First-principles data

Q: What does r²SCAN on r²SCAN+rVV10 geometries give for a surface Hf atom (bonded to 6 O, and to O of the adsorbate; 0.9 Å below the adsorbate-free surface's top heavy atom; one of 3 alike) beside intact adsorbed Mo(CO)6 on clean monoclinic HfO2(-111) slab (surface concentration Γ = 0.76 nm⁻²)?
A: The Bader atomic charge q(Hf) in the electronic ground state is 2.67 e, the Q_Bader of Hf (final state, incl. core-hole charge) is 2.78 e and the highest minus lowest initial-state Hf 4f7/2 core-level shift (CLS) among like atoms is 0.34 eV.